compound, symmetry, case, theory, remark, result
cubic titanium orthosilicate, #216, "+3% biaxial strain in the (001) plane, other dimensions held", r2SCAN meta-GGA, -, E_strained − E_unstrained 26.57 meV per atom; ⟨σ∥⟩ (tension positive) 6.804 GPa
trigonal ordered Cd0.25Zn0.75S0.75Te0.25, #156, -1.5% uniaxial strain along [1-100], PET-MAD-S 1.6 (machine-learned potential), -, E_strained − E_unstrained 1.080 meV per atom; σ_uniaxial (tensile > 0) -0.999 GPa
rhombohedral ordered Cd0.6Zn0.4S0.8Se0.2, #160, -1.5% uniaxial strain along [11-20], DFT-LDA, -, E_strained − E_unstrained 0.936 meV per atom; σ_uniaxial (tensile > 0) -0.898 GPa
rhombohedral I6Na2Pt, #148, "+3% uniaxial strain along [11-20], other dimensions held", rVV10, -, E_strained − E_unstrained 2.789 meV per atom; σ_uniaxial (tensile > 0) 0.822 GPa
orthorhombic Rb2S2Te, #36, +1% biaxial strain in the (001) plane, PET-OMAD-S+D3(BJ) (machine-learned potential), -, E_strained − E_unstrained 0.933 meV per atom; ⟨σ∥⟩ (tension positive) 0.510 GPa
monoclinic ordered Sn0.25Si0.125Ge0.625, #8, "+3% biaxial strain in the (001) plane, other dimensions held", GFN1-xTB (tight binding), -, E_strained − E_unstrained 20.88 meV per atom; ⟨σ∥⟩ (tension positive) 4.024 GPa
orthorhombic GeO4Ti, #65, "+1.5% uniaxial strain along [001], other dimensions held", DFT (PBEsol), -, E_strained − E_unstrained 3.252 meV per atom; σ_uniaxial (tensile > 0) 7.450 GPa
Cu2GeS2Te, Imm2, -1% uniaxial strain along [010], SevenNet-l3i5 (machine-learned potential), -, E_strained − E_unstrained 0.429 meV per atom; σ_uniaxial (tensile > 0) -0.643 GPa
tetragonal Au3Ni, #123, -3% biaxial strain in the (001) plane, MACE-MPA-0 (machine-learned potential), -, E_strained − E_unstrained 6.899 meV per atom; ⟨σ∥⟩ (tension positive) -2.708 GPa
w-boron nitride, -, -2.4% uniaxial strain along [1-100], GFN1-xTB (tight binding), -, E_strained − E_unstrained 9.566 meV per atom; σ_uniaxial (tensile > 0) -21.86 GPa
orthorhombic MoPt2, #71, -1% uniaxial strain along [100], MEAM (force field), -, E_strained − E_unstrained 1.397 meV per atom; σ_uniaxial (tensile > 0) -2.917 GPa
rhombohedral ordered ZnSi0.5Ge0.5Se3, #146, -0.75% uniaxial strain along [0001], rVV10, -, E_strained − E_unstrained 0.150 meV per atom; σ_uniaxial (tensile > 0) -0.279 GPa
orthorhombic BaLiSScSe2, #63, -1% biaxial strain in the (100) plane, r2SCAN+D3(BJ)-ATM, -, E_strained − E_unstrained 1.655 meV per atom; ⟨σ∥⟩ (tension positive) -1.160 GPa
fluorite cadmium fluoride, -, -1.5% uniaxial strain along [111], r2SCAN meta-GGA, -, E_strained − E_unstrained 0.729 meV per atom; σ_uniaxial (tensile > 0) -1.091 GPa
ceria (CeO2), #225, -0.8% biaxial strain in the (001) plane, DFT (PBEsol), -, E_strained − E_unstrained 2.259 meV per atom; ⟨σ∥⟩ (tension positive) -3.267 GPa
tetragonal gallium arsenide, #136, +1.2% biaxial strain in the (001) plane, PET-OMat-S (machine-learned potential), -, E_strained − E_unstrained 2.468 meV per atom; ⟨σ∥⟩ (tension positive) 1.263 GPa
rhombohedral Bi2NaO6Ta, #146, -3% biaxial strain in the (10-10) plane, r2SCAN meta-GGA, -, E_strained − E_unstrained 6.229 meV per atom; ⟨σ∥⟩ (tension positive) -2.464 GPa
In4GaSb5, Imm2, +1.2% biaxial strain in the (001) plane, r2SCAN meta-GGA, -, E_strained − E_unstrained 1.883 meV per atom; ⟨σ∥⟩ (tension positive) 0.740 GPa
tetragonal Ge2Ru3Ta, #123, +1.6% uniaxial strain along [001], HSE06 hybrid DFT, doubtful, E_strained − E_unstrained 2.730 meV per atom
GeSiC2, R3m, +1.2% shear strain between [1-100] and [0001], r2SCAN meta-GGA, -, E_strained − E_unstrained 0.626 meV per atom; σ_shear 1.438 GPa
monoclinic GeLi2PbS3Se, #8, +2% biaxial strain in the (010) plane, r2SCAN meta-GGA, -, E_strained − E_unstrained 3.501 meV per atom; ⟨σ∥⟩ (tension positive) 1.222 GPa
MgCu2SiS4, Pmn21, -2.4% biaxial strain in the (010) plane, SCAN+rVV10, -, E_strained − E_unstrained 9.949 meV per atom; ⟨σ∥⟩ (tension positive) -3.500 GPa
triclinic BrCl3CsOV, #1, -2% biaxial strain in the (100) plane, DFT (PBEsol), -, E_strained − E_unstrained 0.961 meV per atom; ⟨σ∥⟩ (tension positive) -0.292 GPa
monoclinic aluminum phosphate, #4, +1.2% biaxial strain in the (001) plane, PET-OMat-S (machine-learned potential), -, E_strained − E_unstrained 0.326 meV per atom; ⟨σ∥⟩ (tension positive) 0.226 GPa
trigonal Al2NP, #156, "+1.6% biaxial strain in the (11-20) plane, other dimensions held", PET-OMat-S (machine-learned potential), -, E_strained − E_unstrained 6.904 meV per atom; ⟨σ∥⟩ (tension positive) 4.287 GPa
hexagonal ordered CaCuAs0.5Sb0.5, #187, +1.2% biaxial strain in the (10-10) plane, MACE-MPA-0 (machine-learned potential), -, E_strained − E_unstrained 1.994 meV per atom; ⟨σ∥⟩ (tension positive) 1.182 GPa
orthorhombic bismuth tungstate, #41, -0.75% uniaxial strain along [010], r2SCAN meta-GGA, -, E_strained − E_unstrained 0.210 meV per atom; σ_uniaxial (tensile > 0) -0.633 GPa
tetragonal LaLuO8V2, #119, +1% biaxial strain in the (001) plane, DFT (PBEsol), -, E_strained − E_unstrained 1.858 meV per atom; ⟨σ∥⟩ (tension positive) 2.109 GPa
orthorhombic Ag3CaGa2, #65, -1% biaxial strain in the (001) plane, MACE-MPA-0 (machine-learned potential), -, E_strained − E_unstrained 1.340 meV per atom; ⟨σ∥⟩ (tension positive) -1.081 GPa
rhombohedral cesium lead bromide, #167, +1.5% biaxial strain in the (0001) plane, DFT-LDA, -, E_strained − E_unstrained 1.739 meV per atom; ⟨σ∥⟩ (tension positive) 0.510 GPa
B1 cadmium oxide, -, +1.6% biaxial strain in the (001) plane, PET-OMAD-S (machine-learned potential), -, E_strained − E_unstrained 3.872 meV per atom; ⟨σ∥⟩ (tension positive) 2.872 GPa
δ-NOTa, -, -1.5% biaxial strain in the (001) plane, BEEF-vdW, -, E_strained − E_unstrained 7.128 meV per atom; ⟨σ∥⟩ (tension positive) -5.470 GPa